{"compound": "cubic Laves phase YbIr₂", "system": "Ca-on-Yb substitution (Ca_{Yb}), 1/8 substitution", "method": "r²SCAN", "density of states within about 0.4 eV of the Fermi level [states/eV per atom]": 0.796}
{"compound": "Hf₅Si₃", "space_group": "No. 162", "system": "Mo-on-Hf substitution (Mo_{Hf}) (8-fold site), 1/30 substitution", "method": "PBEsol", "density of states within about 0.4 eV of the Fermi level [states/eV per atom]": 0.483}